| compound | space group | functional | remark | result |
|---|---|---|---|---|
| NbCu2 | Immm, #71 | PBEsol | without LO-TO splitting | top optical phonon 232 cm-1 |
| Cu2HgSnSTe2Se | Cm, #8 | r2SCAN | - | density of states within about 0.2 eV of the Fermi level 0.081 states/eV per atom |